Relaxed structures from a DFT study of Si on Hf's site near the interface of HfO2 on Si(001)

They can include metastable forms and reference structures, such as a clean host or a free molecule. Learned potentials proposed many of the starting structures, and made any amorphous part.

A periodic cell (H4Hf38O90Si105, charge -1, net moment 1 μB), relaxed in r2SCAN:
237
Lattice="10.8885 0 0 0 10.8885 0 -0.3885 -0.5417 31.6355" pbc="T T T"
O 6.584 9.813 0.06
O 1.302 4.242 0.239
Si 7.674 8.561 0.347
Si 0.191 10.539 0.281
Si 2.408 3.053 0.582
Si 0.053 5.254 0.63
Si 2.493 8.413 0.636
Si 5.618 0.147 0.664
Si 7.632 3.244 0.839
Si 5.947 4.971 0.751
Si 1.211 1.359 1.701
Si 9.418 9.548 1.678
Si 6.751 6.895 1.839
Si 4.055 4.112 1.901
Si 1.241 6.876 1.889
Si 4.015 9.705 1.861
Si 9.421 4.154 2.019
Si 6.789 1.491 2.122
Si 8.201 0.033 3.235
Si 2.594 0.111 3.202
Si 10.792 2.685 3.215
Si 2.672 5.521 3.212
Si 5.339 8.237 3.19
Si 10.725 8.225 3.19
Si 8.115 5.612 3.311
Si 5.302 2.771 3.379
Si 1.292 4.109 4.539
Si 1.23 9.597 4.548
Si 6.745 9.575 4.549
Si 6.708 4.194 4.625
Si 3.989 6.886 4.597
Si 3.93 1.404 4.666
Si 9.479 1.379 4.652
Si 9.458 6.911 4.675
Si 5.355 0.022 5.935
Si 8.068 2.77 5.946
Si -0.062 5.474 5.936
Si 2.592 8.225 5.928
Si 10.808 0.028 6.002
Si 2.599 2.787 5.995
Si 5.335 5.526 5.988
Si 8.057 8.246 5.987
Si 1.257 1.406 7.348
Si 6.698 1.398 7.316
Si 3.977 4.14 7.349
Si 9.444 4.122 7.299
Si 1.27 6.838 7.328
Si 6.707 6.875 7.34
Si 3.98 9.556 7.297
Si 9.419 9.578 7.363
Si 8.079 5.485 8.649
Si 2.628 0.028 8.66
Si 8.044 0.042 8.711
Si 5.336 2.749 8.688
Si 10.775 2.763 8.687
Si 2.615 5.484 8.72
Si 5.316 8.202 8.687
Si 10.771 8.183 8.692
Si 3.952 1.376 10.044
Si 6.722 4.134 10.01
Si 1.271 9.55 10.023
Si 9.419 1.41 10.052
Si 1.241 4.102 10.075
Si 3.993 6.832 10.078
Si 9.418 6.809 10.062
Si 6.658 9.556 10.064
Si -0.084 0.035 11.364
Si 5.279 0.021 11.416
Si 2.598 2.719 11.424
Si 8.067 2.796 11.38
Si 5.357 5.436 11.407
Si -0.112 5.458 11.44
Si 7.996 8.134 11.387
Si 2.607 8.188 11.401
Si 9.4 9.534 12.617
Si 6.627 1.478 12.665
Si 1.242 1.363 12.819
Si 3.999 4.059 12.763
Si 9.415 4.104 12.823
Si 1.304 6.79 12.775
Si 6.675 6.762 12.834
Si 3.928 9.529 12.81
Si 8.015 0.072 13.815
Si -0.159 8.17 13.955
Si 2.697 5.419 14.126
Si 5.247 8.104 14.144
Si 2.587 0.004 14.207
Si 5.325 2.728 14.171
Si -0.084 2.76 14.182
Si 8.034 5.396 14.232
Si 6.696 9.617 15.155
Si 9.256 1.364 15.292
Si 9.514 6.794 15.416
Si 1.155 9.442 15.417
Si 4.017 1.319 15.591
Si 1.355 4.098 15.556
Si 6.636 4.056 15.663
Si 3.967 6.744 15.656
Si 8.13 8.355 16.402
Si 10.363 -0.25 16.489
Si 2.016 7.641 16.64
Si 0.376 5.89 16.71
Si 5.592 -0.017 16.775
Si 7.714 2.3 16.805
Si 2.968 2.963 16.918
Si 5.164 5.239 17.137
O 9.199 9.525 17.154
O 6.691 1.092 17.35
O 7.038 7.688 17.378
O 4.038 4.069 17.588
O 10.636 0.452 17.973
H 8.445 2.817 17.99
H 2.215 8.106 18.033
O 5.044 9.891 18.03
O -0.013 5.413 18.222
O 2.5 2.243 18.336
O 5.712 5.84 18.59
Hf 5.989 7.94 19.062
Hf 9.265 10.211 19.196
Hf 1.032 1.363 19.426
O 7.701 9.015 19.458
O 1.693 10.25 19.46
O 3.871 7.787 19.604
O 5.988 3.238 19.712
Hf 3.656 9.893 19.685
O 10.608 2.805 19.787
O 8.528 6.139 19.799
O 8.094 0.839 19.874
Hf 10.07 4.805 19.904
O 10.175 8.672 20.067
O 4.505 0.898 20.21
Hf 4.107 3.07 20.217
O 2.546 4.404 20.462
Hf 6.805 4.932 20.483
O 10.485 0.317 20.715
O 8.482 3.725 20.657
O 5.425 9.451 20.664
Hf 6.411 0.385 20.915
O 6.533 7.17 20.932
O 2.17 1.863 21.046
Hf 3.253 6.42 21.075
Hf 8.516 7.798 21.119
O 4.828 4.975 21.157
Hf 9.148 1.956 21.337
O 0.358 5.179 21.447
Hf 0.809 9.449 21.351
O 1.485 7.516 21.547
O 2.859 10.005 21.602
O 7.665 9.811 21.919
O 7.213 1.787 22.161
Hf 1.608 3.668 22.193
O 4.326 2.653 22.262
O 9.081 6.178 22.357
O 4.228 7.444 22.379
O -0.266 2.726 22.512
O 10.072 8.504 22.537
Hf 3.364 0.786 22.634
O 6.897 4.782 22.558
Hf 5.699 8.656 22.638
O 5.404 0.004 22.843
O 3.016 5.148 22.925
Hf 0.1 6.601 22.972
O 0.683 10.409 23.207
Hf 5.065 4.316 23.343
O 9.124 0.719 23.398
O 7.519 7.936 23.358
O 2.031 2.049 23.554
Hf 8.777 9.626 23.756
Hf 0.167 1.408 24.031
O 0.78 4.876 23.977
Hf 7.794 5.967 24.017
Hf 6.851 1.308 24.13
O 2.982 10.417 24.255
O 1.517 7.506 24.353
O 5.661 5.95 24.474
O 6.267 3.125 24.586
O 5.107 8.614 24.631
O 9.832 6.528 24.814
Hf 2.581 5.686 24.901
Hf 1.282 9.456 24.96
O 3.684 3.949 25.132
O 7.3 10.299 25.089
O 4.939 1.151 25.199
O 8.436 4.427 25.205
O 10.003 9.092 25.319
O 0.155 2.806 25.443
Hf 10.401 4.739 25.729
Hf 4.388 10.176 25.696
O 0.635 0.362 25.793
O 8.192 1.621 25.773
O 7.553 6.991 25.925
Hf 5.562 7.216 26.141
O 1.317 5.44 26.449
O 3.597 6.621 26.402
O 2.629 9.283 26.498
Hf 4.327 2.622 26.58
Hf 7.546 3.348 26.686
Hf 9.306 7.732 26.727
O 5.656 4.188 26.921
Hf 7.727 0.049 27.104
O 5.465 9.088 27.082
Hf 0.29 1.828 27.252
O 2.265 2.604 27.341
O 9.631 3.328 27.276
O 3.948 0.487 27.528
O 6.393 1.667 27.47
O 9.834 5.928 27.492
O 7.96 8.917 27.679
O 9.598 0.391 27.931
Hf 2.279 6.33 28.051
O -0.345 8.751 28.094
O 5.807 6.797 28.263
Hf 2.77 9.779 28.423
O 1.099 0.032 28.637
O 7.672 4.262 28.619
O 4.474 2.79 28.793
O 3.555 5.081 28.803
Si 10.508 10.185 28.817
Hf 5.695 4.852 28.875
O 6.909 -0.189 29.027
Hf 9.944 4.498 29.001
O 2.31 8.008 28.995
Hf 6.348 8.689 29.049
O 0.296 2.785 29.1
O 1.045 5.143 29.123
Hf 5.2 0.865 29.176
Hf 2.313 3.408 29.209
O 4.516 9.709 29.443
O 7.477 7.637 30.412
O 10.099 10.289 30.396
O 2.597 2.179 30.735
O 5.444 4.791 30.81
O 9.732 5.037 30.902
O 4.944 0.717 31.148
H 7.563 2.311 31.061
H 2.824 7.124 31.21
O 1.028 8.945 31.6

A periodic cell (H4Hf38O90Si105), relaxed in r2SCAN:
237
Lattice="10.8885 0 0 0 10.8885 0 -0.3885 -0.5417 31.6355" pbc="T T T"
O 1.329 9.744 0.01
O 6.59 9.919 0.181
O 1.238 4.345 0.314
Si 7.684 8.689 0.394
Si 0.212 10.845 0.534
Si 2.412 3.231 0.615
Si 0.006 5.386 0.622
Si 5.575 0.246 0.653
Si 5.94 5.099 0.731
Si 2.392 8.618 0.657
Si 7.607 3.362 0.839
Si 9.402 9.708 1.736
Si 6.74 7.011 1.845
Si 1.295 1.558 1.877
Si 4.051 4.281 1.92
Si 1.181 7.026 1.882
Si 3.973 9.834 1.883
Si 9.388 4.279 2.022
Si 6.726 1.621 2.104
Si 8.141 0.172 3.247
Si 2.633 5.674 3.207
Si 5.306 8.348 3.185
Si 10.695 8.356 3.221
Si 2.625 0.231 3.297
Si 10.767 2.849 3.269
Si 8.082 5.72 3.325
Si 5.272 2.903 3.387
Si 1.274 4.257 4.564
Si 6.686 4.3 4.64
Si 3.963 7.004 4.603
Si 1.215 9.705 4.577
Si 6.71 9.685 4.552
Si 3.948 1.531 4.718
Si 9.444 1.499 4.659
Si 9.43 7.021 4.685
Si 2.571 8.327 5.949
Si 5.349 0.123 5.965
Si 10.774 0.133 6.005
Si 2.575 2.903 6.005
Si 8.04 2.873 5.964
Si 5.302 5.626 5.988
Si 10.8 5.593 5.957
Si 8.023 8.348 5.987
Si 1.235 1.502 7.343
Si 6.691 1.487 7.338
Si 9.425 4.218 7.304
Si 1.252 6.936 7.345
Si 6.681 6.964 7.336
Si 3.963 9.651 7.308
Si 3.957 4.235 7.358
Si 9.395 9.666 7.361
Si 8.049 5.567 8.648
Si 2.601 0.116 8.66
Si 8.028 0.116 8.722
Si 5.31 2.829 8.694
Si 10.752 2.843 8.686
Si 2.59 5.563 8.729
Si 5.293 8.28 8.689
Si 10.743 8.269 8.698
Si 3.933 1.446 10.049
Si 6.704 4.201 10.008
Si 1.252 9.625 10.018
Si 9.41 1.476 10.051
Si 1.223 4.166 10.074
Si 3.978 6.899 10.076
Si 9.393 6.878 10.059
Si 6.642 9.618 10.064
Si -0.1 0.095 11.372
Si 5.258 0.072 11.419
Si 2.573 2.777 11.433
Si 8.047 2.849 11.377
Si 5.334 5.492 11.409
Si 10.745 5.508 11.437
Si 2.585 8.25 11.394
Si 7.969 8.188 11.397
Si 9.386 9.582 12.617
Si 6.623 1.514 12.664
Si 1.225 1.409 12.826
Si 3.98 4.11 12.765
Si 9.39 4.142 12.821
Si 1.278 6.843 12.752
Si 6.652 6.806 12.841
Si 3.909 9.569 12.808
Si 8.004 0.108 13.849
Si 10.709 8.202 13.97
Si 2.669 5.465 14.133
Si 2.568 0.032 14.213
Si -0.117 2.792 14.192
Si 5.307 2.754 14.177
Si 8.008 5.419 14.241
Si 5.219 8.14 14.158
Si 6.691 9.625 15.167
Si 9.257 1.382 15.336
Si 9.503 6.798 15.422
Si 1.153 9.454 15.429
Si 1.339 4.109 15.543
Si 4.009 1.324 15.587
Si 6.625 4.062 15.672
Si 3.947 6.771 15.672
Si 8.107 8.34 16.419
Si 10.353 -0.263 16.525
Si 0.366 5.883 16.73
Si 1.999 7.656 16.678
Si 5.574 -0.027 16.799
Si 7.692 2.307 16.849
Si 2.934 2.943 16.913
Si 5.135 5.22 17.142
O 9.182 9.506 17.155
O 6.987 7.638 17.331
O 6.666 1.095 17.358
O 3.996 4.061 17.543
O 10.639 0.389 18.012
H 8.406 2.835 18.038
O 5.027 9.852 18.016
H 2.166 8.109 18.076
O -0.001 5.375 18.226
O 2.447 2.184 18.287
O 5.689 5.785 18.594
Hf 5.989 7.862 19.066
Hf 9.288 10.132 19.229
O 7.726 8.911 19.415
Hf 1.067 1.294 19.465
O 1.716 10.183 19.491
O 3.882 7.718 19.59
O 6.001 3.185 19.683
Hf 3.676 9.841 19.711
O 10.611 2.722 19.773
O 8.52 6.04 19.753
O 8.108 0.769 19.869
Hf 10.07 4.714 19.894
O 4.57 0.82 20.133
O 10.203 8.587 20.066
Hf 4.151 2.96 20.299
O 2.597 4.306 20.457
Hf 6.828 4.844 20.497
O 10.509 0.23 20.747
O 8.496 3.643 20.677
O 5.45 9.361 20.654
Hf 6.429 0.299 20.91
O 6.539 7.071 20.92
O 2.231 1.788 21.05
Hf 3.275 6.328 21.051
Hf 8.531 7.704 21.088
O 4.864 4.869 21.203
Hf 9.159 1.869 21.343
O 0.392 5.074 21.402
Hf 0.843 9.361 21.395
O 1.514 7.418 21.49
O 2.9 9.95 21.644
O 7.718 9.723 21.84
O 7.208 1.709 22.169
Hf 1.629 3.563 22.187
O 4.397 2.512 22.316
O 9.094 6.067 22.302
O 4.233 7.349 22.368
O -0.21 2.591 22.481
O 10.079 8.383 22.509
O 6.926 4.642 22.585
Hf 5.702 8.555 22.633
O 5.46 -0.127 22.833
Hf 3.418 0.623 22.816
O 3.051 5.038 22.908
Hf 0.134 6.506 22.904
O 9.131 0.658 23.336
Hf 5.075 4.224 23.341
O 7.538 7.855 23.306
O 0.681 10.212 23.274
O 2.059 1.938 23.566
Hf 8.796 9.56 23.677
O 0.797 4.787 23.908
Hf 0.211 1.201 23.951
Hf 7.817 5.893 23.981
Hf 6.886 1.214 24.133
O 1.574 7.391 24.24
O 2.959 10.231 24.36
O 5.679 5.873 24.45
O 5.122 8.536 24.628
O 6.255 3.005 24.731
O 9.864 6.452 24.754
Hf 2.603 5.627 24.861
O 7.351 10.264 25.048
O 4.859 1.054 25.058
O 3.733 3.882 25.095
O 8.462 4.348 25.163
O 0.136 2.708 25.286
Hf 1.233 9.15 25.254
O 9.936 9.143 25.279
Hf 10.443 4.641 25.649
O 0.665 0.269 25.811
O 8.31 1.55 25.761
Hf 4.419 10.101 25.752
O 7.595 6.94 25.86
Hf 5.602 7.141 26.099
O 1.369 5.193 26.364
O 3.551 6.627 26.377
Hf 4.466 2.581 26.46
Hf 7.603 3.275 26.647
Hf 9.447 7.618 26.594
O 2.768 9.278 26.672
O 0.623 7.85 26.846
O 5.73 4.178 26.889
Hf 0.399 1.804 27.034
O 5.752 9.064 26.994
Hf 7.909 -0.034 27.092
O 9.767 3.297 27.231
O 2.269 2.566 27.318
O 6.432 1.587 27.351
O 4.011 0.48 27.53
O 9.775 5.829 27.498
O 8.305 8.869 27.719
Hf 2.031 6.436 27.899
O 9.672 0.583 28.081
O 5.891 6.763 28.217
O 7.694 4.155 28.616
Hf 2.75 9.742 28.588
O 4.542 2.808 28.744
O 3.516 5.163 28.685
Hf 5.626 4.839 28.83
O 1.177 0.126 28.868
Hf 6.479 8.641 28.948
O 7.013 -0.22 28.965
Hf 9.8 4.458 28.967
O 0.999 4.915 28.958
Hf 5.286 0.822 29.082
Hf 2.471 3.462 29.11
O 2.236 7.977 29.102
O 0.079 2.382 29.281
O 4.631 9.612 29.345
Si -0.231 0.757 29.415
O 7.497 7.739 30.469
O 10.125 0.159 30.798
O 2.583 2.376 30.76
O 5.411 4.854 30.777
O 9.748 5.123 30.847
O 4.879 0.702 31.04
H 7.544 2.422 31.062
H 2.719 7.347 31.225

A periodic cell (H4Hf38O90Si105), relaxed in r2SCAN:
237
Lattice="10.8885 0 0 0 10.8885 0 -0.3885 -0.5417 31.6355" pbc="T T T"
O 1.324 9.61 0.101
O 1.286 4.222 0.289
O 6.68 9.75 0.27
Si 7.745 8.506 0.487
Si 0.256 10.769 0.568
Si 5.605 0.039 0.658
Si 2.486 3.156 0.678
Si 0.107 5.312 0.661
Si 2.417 8.497 0.67
Si 7.62 3.262 0.846
Si 5.98 5.018 0.767
Si 9.445 9.618 1.759
Si 1.352 1.469 1.91
Si 1.255 6.919 1.946
Si 6.773 6.89 1.934
Si 4.004 9.689 1.91
Si 4.095 4.223 1.979
Si 9.433 4.184 1.995
Si 6.719 1.506 2.076
Si 8.155 0.084 3.243
Si 5.333 8.24 3.238
Si 10.744 8.276 3.239
Si 2.672 0.128 3.313
Si 10.802 2.764 3.273
Si 2.682 5.59 3.279
Si 5.311 2.805 3.4
Si 8.135 5.596 3.354
Si 1.294 4.172 4.588
Si 1.25 9.624 4.6
Si 6.735 9.608 4.569
Si 3.978 1.445 4.732
Si 9.46 1.419 4.654
Si 6.722 4.198 4.661
Si 3.995 6.925 4.665
Si 9.467 6.939 4.693
Si 5.377 0.049 5.982
Si 10.792 0.06 6.005
Si 2.598 2.819 6.016
Si 8.071 2.787 5.983
Si -0.061 5.522 5.974
Si 5.34 5.535 6.011
Si 2.594 8.257 5.982
Si 8.051 8.269 5.99
Si 1.243 1.436 7.348
Si 9.442 4.154 7.312
Si 6.703 6.898 7.344
Si 3.982 9.593 7.324
Si 6.709 1.417 7.353
Si 3.973 4.161 7.368
Si 1.267 6.87 7.364
Si 9.411 9.599 7.364
Si 8.043 0.05 8.728
Si 2.612 0.06 8.663
Si 5.325 2.764 8.703
Si 10.764 2.786 8.69
Si 2.606 5.5 8.735
Si 8.067 5.508 8.654
Si 5.309 8.218 8.691
Si 10.755 8.21 8.705
Si 9.412 1.428 10.049
Si 6.709 4.155 10.007
Si 1.258 9.579 10.016
Si 3.934 1.395 10.052
Si 1.227 4.117 10.076
Si 9.398 6.828 10.063
Si 3.983 6.852 10.075
Si 6.646 9.564 10.066
Si 5.254 0.02 11.416
Si -0.097 0.054 11.363
Si 2.573 2.733 11.43
Si 8.047 2.805 11.371
Si -0.139 5.464 11.437
Si 5.338 5.452 11.402
Si 7.973 8.143 11.396
Si 2.589 8.21 11.388
Si 6.605 1.481 12.647
Si 9.383 9.552 12.603
Si 3.969 4.085 12.748
Si 1.268 6.822 12.743
Si 1.217 1.373 12.819
Si 9.387 4.104 12.816
Si 6.645 6.773 12.833
Si 3.899 9.532 12.813
Si 7.997 0.083 13.819
Si 10.7 8.185 13.965
Si 2.661 5.453 14.108
Si 2.546 0.001 14.21
Si 5.282 2.727 14.151
Si -0.121 2.756 14.186
Si 8.001 5.392 14.221
Si 5.218 8.111 14.156
Si 6.682 9.62 15.143
Si 9.241 1.347 15.316
Si 9.474 6.789 15.401
Si 1.124 9.444 15.442
Si 1.32 4.119 15.513
Si 3.968 1.323 15.571
Si 6.603 4.036 15.625
Si 3.924 6.75 15.661
Si 8.08 8.329 16.41
Si 10.295 10.589 16.541
Si 5.544 -0.016 16.747
Si 0.338 5.888 16.701
Si 1.977 7.641 16.668
Si 7.673 2.294 16.807
Si 2.893 2.964 16.885
Si 5.127 5.195 17.1
O 9.145 9.471 17.178
O 6.627 1.104 17.333
O 6.93 7.616 17.273
O 4.014 4.01 17.587
O 4.977 9.864 17.932
O 10.524 0.402 18.011
H 8.364 2.829 18.006
H 2.122 8.073 18.074
O -0.04 5.412 18.197
O 2.326 2.31 18.279
O 5.715 5.734 18.532
Hf 5.938 7.944 18.998
Hf 9.165 10.181 19.278
Hf 0.934 1.352 19.412
O 7.674 8.912 19.36
O 3.87 7.829 19.522
O 1.62 10.244 19.488
O 10.497 2.785 19.706
Hf 3.628 9.935 19.655
O 8.491 6.089 19.771
O 7.99 0.828 19.86
O 4.253 1.001 19.886
Hf 10.029 4.803 19.884
O 5.908 2.95 19.99
Hf 3.867 3.109 20.11
O 10.068 8.679 20.235
O 2.414 4.495 20.409
Hf 6.763 4.906 20.415
O 8.42 3.711 20.586
O 5.442 9.674 20.576
O 10.422 0.323 20.745
O 6.46 7.086 20.743
Hf 6.149 0.867 20.759
O 2.003 1.911 21.017
O 4.748 4.992 20.995
Hf 3.273 6.546 21.06
Hf 8.336 7.793 21.134
Hf 9.101 1.955 21.298
O 0.267 5.204 21.448
Hf 0.804 9.497 21.39
O 1.447 7.562 21.469
O 2.894 10.002 21.587
O 7.615 9.773 21.844
O 3.982 2.789 22.148
O 7.242 1.88 22.186
Hf 1.578 3.732 22.189
O 9.047 6.253 22.345
O 4.335 7.592 22.269
O 10.567 2.74 22.469
O 6.828 4.811 22.474
O 5.189 0.378 22.602
Hf 3.159 0.802 22.699
Hf 5.641 9.018 22.691
O 2.969 5.328 22.842
O 10.12 8.642 22.784
Hf 0.079 6.681 22.905
O 1.002 -0.361 23.203
Hf 4.934 4.412 23.152
O 7.351 7.87 23.227
O 9.108 0.663 23.378
O 1.941 2.191 23.603
Hf 8.557 9.623 23.708
Hf 0.115 1.365 23.926
O 0.761 4.963 23.939
Hf 7.746 5.939 23.991
Hf 6.841 1.36 24.136
O 1.644 7.607 24.175
O 6.637 10.251 24.342
O 5.745 3.012 24.367
O 3.262 -0.18 24.49
O 5.659 5.859 24.471
O 4.885 8.477 24.684
Hf 2.551 5.878 24.827
O 9.811 6.568 24.755
O 3.581 4.117 24.979
Hf 1.566 9.429 25.14
O 8.404 4.329 25.242
O -0.003 2.823 25.33
Hf 10.387 4.793 25.646
O 0.638 0.365 25.726
O 8.808 9.665 25.728
O 5.349 1.154 25.788
O 8.085 1.459 25.803
O 7.58 6.994 25.813
Hf 4.707 10.147 25.882
Hf 5.593 7.145 26.07
Hf 4.427 2.863 26.226
O 0.3 8.543 26.346
O 1.299 5.421 26.35
O 3.6 6.535 26.476
Hf 9.372 7.825 26.571
O 2.951 9.257 26.617
Hf 7.808 3.164 26.91
O 5.934 4.011 26.87
Hf 0.477 1.862 27.009
O 5.992 8.992 27.011
O 2.42 2.484 27.169
O 9.861 3.358 27.442
Hf 8.166 -0.204 27.465
O 9.87 6.03 27.496
O 4.284 0.061 27.944
Hf 2.225 6.109 28
O 10.013 0.421 28.137
O 7.189 1.628 28.122
O 5.949 6.561 28.136
O 8.479 8.711 28.116
Hf 2.984 9.384 28.648
O 4.637 2.725 28.651
O 7.803 4.307 28.744
O 3.604 4.948 28.816
O 1.061 4.636 28.931
Hf 5.721 4.724 28.87
O 1.887 7.763 28.857
Hf 9.819 4.761 28.983
Hf 2.545 3.171 29.139
Hf 6.492 8.345 29.085
O 6.935 10.345 29.125
O 1.51 -0.304 29.214
Hf 5.524 0.91 29.178
O 0.628 2.06 29.174
Si 0.158 0.504 29.453
O 4.591 8.67 29.543
O 7.518 7.443 30.598
O 10.28 0.125 30.816
O 5.494 4.77 30.806
O 2.802 2.31 30.881
O 9.918 5.23 30.9
O 4.856 0.353 30.962
H 7.494 2.337 31.046
H 2.688 7.286 31.161

A periodic cell (H4Hf38O90Si105), relaxed in r2SCAN:
237
Lattice="10.8885 0 0 0 10.8885 0 -0.3885 -0.5417 31.6355" pbc="T T T"
O 1.232 4.263 0.253
Si 0.113 10.643 0.348
Si 7.648 8.561 0.357
Si 5.569 0.156 0.59
Si 2.365 3.101 0.562
Si 10.879 5.286 0.61
Si 2.385 8.479 0.599
Si 5.888 5.004 0.725
Si 7.578 3.277 0.804
Si 1.182 1.417 1.726
Si 9.354 9.594 1.7
Si 6.697 6.914 1.835
Si 3.951 9.74 1.813
Si 4.003 4.153 1.888
Si 1.173 6.918 1.862
Si 9.361 4.185 1.999
Si 6.73 1.507 2.063
Si 2.558 0.142 3.191
Si 8.129 0.073 3.227
Si 10.739 2.732 3.208
Si 2.614 5.566 3.186
Si 5.276 8.274 3.157
Si 10.667 8.253 3.183
Si 5.252 2.788 3.341
Si 8.06 5.633 3.3
Si 1.241 4.152 4.522
Si 1.185 9.623 4.526
Si 6.681 9.604 4.529
Si 3.891 1.433 4.648
Si 9.427 1.414 4.633
Si 6.656 4.207 4.599
Si 3.936 6.92 4.571
Si 9.405 6.934 4.661
Si 5.307 0.051 5.923
Si 8.019 2.797 5.931
Si 10.778 5.505 5.923
Si 2.545 8.254 5.91
Si 10.761 0.056 5.976
Si 2.553 2.819 5.966
Si 5.284 5.548 5.954
Si 8.003 8.274 5.963
Si 1.214 1.434 7.318
Si 6.656 1.422 7.3
Si 9.399 4.148 7.279
Si 3.932 4.165 7.323
Si 1.226 6.866 7.309
Si 6.658 6.894 7.31
Si 3.934 9.582 7.278
Si 9.374 9.601 7.335
Si 2.585 0.057 8.639
Si 8.032 5.508 8.628
Si 8.005 0.063 8.691
Si 5.292 2.775 8.668
Si 10.734 2.786 8.663
Si 2.572 5.507 8.699
Si 5.274 8.222 8.662
Si 10.727 8.209 8.672
Si 3.914 1.399 10.027
Si 9.385 1.429 10.028
Si 6.681 4.153 9.991
Si 9.374 6.83 10.038
Si 1.233 9.575 9.999
Si 6.621 9.571 10.039
Si 1.202 4.121 10.053
Si 3.955 6.851 10.053
Si 5.247 0.037 11.402
Si -0.117 0.057 11.352
Si 2.559 2.741 11.414
Si 8.033 2.812 11.364
Si 5.318 5.456 11.394
Si 10.732 5.473 11.422
Si 2.575 8.213 11.38
Si 7.956 8.152 11.377
Si 9.367 9.552 12.601
Si 6.606 1.486 12.656
Si 1.26 6.819 12.742
Si 1.209 1.38 12.81
Si 3.96 4.082 12.753
Si 9.375 4.116 12.812
Si 6.637 6.779 12.825
Si 3.898 9.543 12.798
Si 7.994 0.084 13.839
Si 10.698 8.192 13.964
Si 2.656 5.448 14.123
Si 2.561 0.018 14.204
Si 5.296 2.743 14.171
Si -0.124 2.772 14.183
Si 7.997 5.406 14.232
Si 5.218 8.125 14.152
Si 6.686 9.615 15.175
Si 9.243 1.368 15.324
Si 9.485 6.797 15.416
Si 1.139 9.454 15.427
Si 1.324 4.105 15.541
Si 3.994 1.325 15.587
Si 6.609 4.064 15.671
Si 3.933 6.763 15.66
Si 8.12 8.356 16.442
Si 10.354 -0.246 16.541
Si 0.346 5.885 16.724
Si 1.986 7.651 16.669
Si 5.567 -0.018 16.795
Si 7.687 2.309 16.839
Si 2.929 2.961 16.915
Si 5.127 5.244 17.152
O 9.2 9.512 17.186
O 6.66 1.1 17.36
O 7.021 7.681 17.391
O 3.993 4.075 17.559
O 10.632 0.439 18.019
H 8.413 2.831 18.023
O 5.02 9.875 18.022
H 2.158 8.098 18.07
O -0.036 5.411 18.228
O 2.424 2.223 18.291
O 5.672 5.845 18.592
Hf 5.97 7.934 19.089
Hf 9.289 10.18 19.257
Hf 1.049 1.359 19.482
O 7.698 9.012 19.472
O 1.681 10.235 19.513
O 3.854 7.781 19.611
O 5.994 3.258 19.714
Hf 3.649 9.905 19.714
O 10.62 2.8 19.827
O 8.52 6.138 19.833
O 8.127 0.817 19.885
Hf 10.062 4.804 19.932
O 4.537 0.906 20.117
O 10.15 8.659 20.203
Hf 4.134 3.061 20.302
O 2.555 4.387 20.476
Hf 6.818 4.932 20.519
O 8.494 3.724 20.691
O 5.414 9.439 20.658
O 10.513 0.306 20.772
Hf 6.404 0.377 20.884
O 6.513 7.163 20.938
O 2.212 1.863 21.079
Hf 3.229 6.402 21.076
O 4.835 4.968 21.19
Hf 8.478 7.799 21.183
Hf 9.171 1.94 21.367
Hf 0.842 9.465 21.446
O 0.355 5.173 21.461
O 1.465 7.52 21.512
O 2.901 10.024 21.642
O 7.597 9.792 21.932
O 7.221 1.796 22.12
Hf 1.585 3.648 22.225
O 4.397 2.629 22.318
O 9.09 6.22 22.394
O 4.22 7.41 22.393
O -0.25 2.676 22.557
O 6.914 4.825 22.585
O 10.047 8.573 22.716
Hf 5.641 8.668 22.667
O 5.383 0.025 22.778
Hf 3.382 0.773 22.765
O 3.007 5.132 22.919
Hf 0.128 6.614 22.985
O 9.164 0.652 23.343
O 0.844 10.332 23.321
Hf 5.066 4.372 23.356
O 7.455 7.932 23.38
O 2.032 2.052 23.604
Hf 8.648 9.637 23.771
O 0.757 4.867 23.966
Hf 0.199 1.286 24.054
Hf 6.749 1.423 24.062
Hf 7.823 5.99 24.081
O 1.649 7.481 24.199
O 3.17 10.36 24.348
O 5.726 5.95 24.541
O 6.283 3.223 24.632
O 5.104 8.543 24.697
O 9.892 6.598 24.838
Hf 2.589 5.706 24.896
O 6.831 -0.419 24.962
O 4.781 1.31 25.045
O 3.705 3.987 25.1
Hf 1.54 9.319 25.141
O 8.48 4.42 25.194
O 0.15 2.719 25.449
O 8.172 1.574 25.668
Hf 10.43 4.675 25.721
O 9.046 9.502 25.744
Hf 4.686 10.271 25.695
O 0.653 0.229 25.821
O 7.637 6.996 26.026
Hf 5.643 7.207 26.172
O 1.366 5.297 26.422
O 3.604 6.631 26.39
Hf 4.293 2.672 26.539
O 0.622 8.174 26.589
O 3.042 9.249 26.558
Hf 7.546 3.311 26.658
Hf 9.589 7.716 26.727
Hf 7.752 -0.078 26.901
O 5.665 4.193 26.913
O 6.109 9.165 27.081
Hf 0.256 1.766 27.256
O 2.282 2.537 27.34
O 9.62 3.295 27.254
O 6.413 1.596 27.365
O 4.033 0.497 27.499
O 9.882 5.858 27.501
O 9.462 0.593 27.969
Hf 2.182 6.398 27.965
O 5.741 6.855 28.306
O 9.452 8.951 28.394
Hf 2.674 9.794 28.404
O 0.847 -0.184 28.592
O 7.642 4.233 28.601
O 3.516 5.11 28.683
O 4.537 2.8 28.791
O 7.005 -0.33 28.941
Hf 5.655 4.853 28.855
Si 10.153 10.316 28.932
Hf 9.938 4.458 28.988
O 2.222 8.05 29.007
Hf 5.296 0.875 29.061
O 0.316 2.767 29.071
O 1.041 5.15 29.114
Hf 2.319 3.445 29.159
Hf 6.21 8.687 29.208
O 4.466 9.675 29.364
O 7.472 7.62 30.433
O 9.961 -0.348 30.533
O 2.575 2.246 30.725
O 5.358 4.836 30.792
O 9.685 5.051 30.874
O 4.949 0.687 31.032
H 7.519 2.354 31.025
H 2.704 7.196 31.165
O 0.909 9.023 31.587
O 6.115 9.235 31.604
